DFT results

- a-InGaZnO4 (6.9 OH/nm²), surface Zn atom (bonded to 3 O, and to Cl of the adsorbate; 0.6 Å below the adsorbate-free surface's top heavy atom) beside intact adsorbed ZnCl2, adsorbate coverage of 0.86 per nm²: HSE06 ΔSCF on r2SCAN+rVV10 geometries (remark: its lab check passed, but had no case like this; one small patch, and a learned potential made the glass; the surface is metastable, as it has a lower form; a bond of the surface opens) ΔBE(Zn 2p3/2) vs. the substrate peak 0.71 eV
- 3-atom Cu cluster on α-cristobalite SiO2(101) at 4.9 F nm⁻², lowest-energy isomer identified, without surface reaction: rev-vdW-DF2 (remark: the same calculation in r2SCAN+rVV10 missed its lab check) Eb/n relative to isolated adatoms (positive = attractive) 1.23 eV, detachment energy of one atom to an isolated adatom 1.37 eV, energy per atom relative to the bulk metal 2.23 eV, Eb/n relative to isolated gas-phase atoms (positive = bound) 1.37 eV